Te2Se (space group P63mc, hexagonal), +3% strain along [0001], no Poisson relaxation | TASK (remark: doubtful) | hole conductivity effective mass (directional harmonic mean): 0.538 mₑ
BeCdHgS3 (space group P3m1) | PBEsol | hole conductivity effective mass (directional harmonic mean): 0.321 mₑ | polycrystalline shear modulus in the Voigt-Reuss-Hill approximation: 19.77 GPa | polycrystalline Young's modulus (Hill): 53.90 GPa | second-order elastic constant C11: 82.52 GPa | second-order elastic constant C12: 48.68 GPa
Cu2TeBr6 (space group R-3, rhombohedral) | TM (remark: doubtful) | hole conductivity effective mass (directional harmonic mean): 2.287 mₑ
NaLaSn2O6 (space group P4/mmm, tetragonal) | SCAN (remark: doubtful) | hole conductivity effective mass (directional harmonic mean): 2.026 mₑ
MgSnS3 (space group R-3, rhombohedral) | LDA | hole conductivity effective mass (directional harmonic mean): 0.747 mₑ
SrCaHf2O6 (space group P4/mmm, tetragonal) | rev-vdW-DF2 (remark: doubtful) | hole conductivity effective mass (directional harmonic mean): 1.250 mₑ
Sb4S3Se3, 2D sheet, in-plane ε_xx = ε_yy = +1% | r²SCAN | hole conductivity effective mass (directional harmonic mean): 0.389 mₑ | elastic strain energy: 0.851 meV per atom | average in-plane stress (tensile positive): 0.402 N/m
AuS2Cl (space group C2221, orthorhombic), uniaxial strain ε = -0.5% along [100] | rev-vdW-DF2 (remark: doubtful) | hole conductivity effective mass (directional harmonic mean): 0.745 mₑ
FeN3O3Br (space group P63mc, hexagonal) | rVV10 (remark: doubtful) | hole conductivity effective mass (directional harmonic mean): 3.829 mₑ
C6H6N2OSe2 (space group P21, monoclinic), keeping the C6H6N2OS2 lattice | AK13 | hole conductivity effective mass (directional harmonic mean): 2.993 mₑ
InAl2As2Sb (space group Cm), on the lattice of InAl2P2Sb | mBEEF | hole conductivity effective mass (directional harmonic mean): 0.221 mₑ
Cs3SF (space group Pm-3m, cubic) | PBEsol | hole conductivity effective mass (directional harmonic mean): 0.786 mₑ | polycrystalline shear modulus in the Voigt-Reuss-Hill approximation: 9.74 GPa | polycrystalline Young's modulus (Hill): 25.27 GPa | second-order elastic constant C11: 45.87 GPa | second-order elastic constant C12: 8.30 GPa
MnTiF6 (manganese fluorotitanate) (space group R-3, rhombohedral) | PBEsol (remark: doubtful) | hole conductivity effective mass (directional harmonic mean): 1.567 mₑ
TiGeO4 (space group P21/c, monoclinic) | PBEsol | hole conductivity effective mass (directional harmonic mean): 1.689 mₑ
Ga2SeS (space group R3m), +1% biaxial strain in the (0001) plane | r2SCAN+D4 | hole conductivity effective mass (directional harmonic mean): 0.403 mₑ | elastic strain energy: 1.390 meV per atom | ⟨σ_∥⟩ (tension positive): 1.309 GPa
LiCu3ZrTe4 (space group P-43m, cubic) | r2SCAN-L | hole conductivity effective mass (directional harmonic mean): 0.518 mₑ | median energy of optical transitions: 3.964 eV
Si4H8N2S2 (space group C2/c), -3% biaxial strain in the (100) plane, other dimensions held | r2SCAN+rVV10 (remark: doubtful) | hole conductivity effective mass (directional harmonic mean): 3.997 mₑ
Ba2AlNbO6 (space group Fm-3m), +2% biaxial strain in the (111) plane | PBEsol (remark: doubtful: the result may have an error that comes from the set-up or the analysis) | hole conductivity effective mass (directional harmonic mean): 1.247 mₑ
Ba4CaO5 (space group I4/m, tetragonal) | r²SCAN | hole conductivity effective mass (directional harmonic mean): 0.972 mₑ | polycrystalline shear modulus in the Voigt-Reuss-Hill approximation: 39.76 GPa | polycrystalline Young's modulus (Hill): 101.9 GPa | second-order elastic constant C11: 134.2 GPa | second-order elastic constant C12: 53.11 GPa
indium orthovanadate-V, biaxial ε_∥ = +2.4%, (001) plane | PBEsol | hole conductivity effective mass (directional harmonic mean): 1.245 mₑ | elastic strain energy: 9.582 meV per atom | ⟨σ_∥⟩ (tension positive): 5.880 GPa
alpha-cristobalite GeO2 (space group P41212), +2.4% biaxial strain in the (100) plane, other dimensions held | AK13 | hole conductivity effective mass (directional harmonic mean): 3.617 mₑ
Ba4Zr3O10 (space group I4/mmm, tetragonal) | GAM (remark: doubtful) | hole conductivity effective mass (directional harmonic mean): 1.666 mₑ
post-perovskite aluminum(III) oxide, at 3 gigapascals | GLLB-SC | hole conductivity effective mass (directional harmonic mean): 1.169 mₑ
Zn5SeTe4 (space group Cm, monoclinic), uniaxial strain ε = +1% along [001] | mBJ | hole conductivity effective mass (directional harmonic mean): 0.343 mₑ
HfTiNi2Si2 (space group R3m, rhombohedral), -1.5% biaxial strain parallel to (0001), zero out-of-plane strain | PBEsol | hole conductivity effective mass (directional harmonic mean): 0.939 mₑ | ⟨σ_∥⟩ (tension positive): -6.478 GPa
Ag2ZnSiS4 (space group I-4, tetragonal), biaxial ε_∥ = -1.5%, (001) plane | PBEsol | hole conductivity effective mass (directional harmonic mean): 0.968 mₑ | elastic strain energy: 2.093 meV per atom | ⟨σ_∥⟩ (tension positive): -1.077 GPa
Mg2CuGaSe4 (space group I-4, tetragonal), at 6 gigapascals | r²SCAN | hole conductivity effective mass (directional harmonic mean): 0.595 mₑ
C8H6N2O2S4 (space group P-1, triclinic), at 1 gigapascals | r2SCAN+rVV10 | hole conductivity effective mass (directional harmonic mean): 0.737 mₑ
36H-SiC (space group P3m1), +6.75% shear strain between [0001] and [11-20] | GFN1-xTB (tight binding) (remark: doubtful: the result may have an error that comes from the set-up or the analysis) | hole conductivity effective mass (directional harmonic mean): 1.678 mₑ; vs measured: unstrained SiC (6H, P63mc): hole mass = 1 m_e (single overall value)
C7H5ClO2 (space group P21, monoclinic) | LDA (remark: doubtful) | hole conductivity effective mass (directional harmonic mean): 3.240 mₑ
CS2 (carbon bisulfide) (space group Pbcn, orthorhombic) | PBEsol+D3(BJ) | hole conductivity effective mass (directional harmonic mean): 1.541 mₑ
Zn4O3S (space group I-42m, tetragonal), uniaxial strain ε = +0.8% along [110] | r²SCAN | hole conductivity effective mass (directional harmonic mean): 0.490 mₑ | elastic strain energy: 0.301 meV per atom | tension-positive uniaxial stress: 0.891 GPa